DFT results

| crystal | symmetry | system | functional | remark | result |
|---|---|---|---|---|---|
| Ta4Ti3C7 (tantalum titanium carbide) | Cm | under biaxial strain of -3% in the (001) plane, other dimensions fixed | GGA-PBEsol | doubtful | strain-induced change in total energy 50.28 meV per atom |
| Th2AsO2I | P4mm | - | r²SCAN | without LO-TO splitting | highest phonon wavenumber at q = 0 (without LO–TO splitting) 471 cm^-1 |